Computed values

Compound; Space group; Functional; Result
C5H9Br3O2; P21/m; r2SCAN+rVV10; "occupation n_4p per Br atom 5.0; centroid of the occupied Br 4p PDOS (E_VBM = 0) -2.65 eV"
Y3IrO6; R-3; DFT-r2SCAN; single-crystal elastic constant C15 3.2 GPa
HgBiAs; P3m1; r2SCAN+rVV10; bulk modulus K 30 GPa
CsPb2PuO6; R3; DFT-r2SCAN; average electron effective mass 17.00 m0